Formula, Symmetry, Case, Functional, Remark, Result, experimental value
CaBePH, #129, -, "HSE06 with spin-orbit coupling where it matters, at 300 K", -, HSE06 hole DOS mass 2.63 mₑ, -
PdAs2, #58, -, r2SCAN+rVV10, -, ΔH_f -0.33 eV atom⁻¹, -
pyrochlore Gd2Ti2O7, -, -, HSE06, -, calculated direct gap E_g^dir 4.54 eV; density ρ 6.62 g/cm3; decomposition energy (negative if stable) 2 meV per atom, "band gap 3.5 eV (cubic pyrochlore), density 6660 kg/m³"
PuB6O12, #148, (0001)-oriented surface, r2SCAN+rVV10, -, ionisation energy I at the semilocal level 7.23 eV; electron affinity χ from a semilocal functional 6.34 eV, -
Sc3SiS2, #71, (0 0 1)-oriented surface, r2SCAN, -, adsorption energy of intact NH3 (r²SCAN) -0.95 eV, -
Be3ReO2(OH)N2, #6, -, r2SCAN+rVV10, -, magnetic moment 0.00 μ_B/atom, -
Rb2Hf2O5, #12, -, r2SCAN, -, density ρ 5.88 g/cm3; decomposition energy (negative if stable) 67 meV per atom; cohesive energy of the solid 6.17 eV atom⁻¹, -
BaSr2BiBr3, #123, -, HSE06, -, volume per atom 41.5 Å^3/atom, -
Hf2Zr5N8, #166, -, r2SCAN, -, ΔH_f -1.84 eV atom⁻¹, -
Y6C5, #164, -, r2SCAN+rVV10, -, density ρ 4.44 g/cm3; decomposition energy (negative if stable) 94 meV per atom; cohesive energy of the solid 6.24 eV atom⁻¹, -
La4IrCu2Si3HCl, #156, -, r2SCAN, the magnetic order is undecided, largest site-resolved magnetic moment 0.14 Bohr magnetons; saturation magnetisation μ_0M_s 0.03 T; spin polarization ratio at the Fermi energy (absolute value) 16 %, -
BaZnSbF, #129, -, r2SCAN+rVV10, -, ΔH_f -2.03 eV atom⁻¹, -
CsSc4Ir12Zn2Ge2, #139, -, r2SCAN, -, ΔH_f -0.55 eV atom⁻¹, -
AgUVO6, #14, -, r2SCAN, -, calculated E_g 1.85 eV, -
La3Ni7Ge, Pn-3m, -, r2SCAN, -, density ρ 8.21 g/cm3; decomposition energy (negative if stable) 75 meV per atom; cohesive energy of the solid 4.71 eV atom⁻¹; density of states at the Fermi level 0.46 per eV per atom, -
Lu4Zr2Nb4GeC8, P2/m, -, r2SCAN, -, density ρ 8.57 g/cm3; decomposition energy (negative if stable) 76 meV per atom; cohesive energy of the solid 6.96 eV atom⁻¹; density of states at the Fermi level 0.49 per eV per atom, -
beta-CuI, #186, H at an interstitial site, "the study of a defect (r2SCAN+rVV10, against HSE06's band edges)", -, "energy of formation of the defect with the Fermi energy at the gap centre, in the growth limit that favours it 1.24 eV", -
Ta5Se11, #63, -, r2SCAN+rVV10, -, volume per atom 23.0 Å^3/atom, -
Hf3N4, #74, "neutral N vacancy, N-rich", r2SCAN, -, E_form 3.70 eV, -
CsV3O8, #11, -, r2SCAN+rVV10, -, ΔH_f -2.58 eV atom⁻¹, -
ZnBe4Te5, #82, neutral Te vacancy, HSE06, -, net moment change per monovacancy (ΔM_vac) 0.00 Bohr magnetons, -
(NH4)3RbSn4Cl12, P1, -, r2SCAN+rVV10, -, compression modulus 11 GPa, -
GeSeS, #14, -, r2SCAN+rVV10, -, calculated direct gap E_g^dir 2.26 eV, -
Ca8In2O11, #1, spin polarisation off, r2SCAN, -, calculated direct gap E_g^dir 3.56 eV, -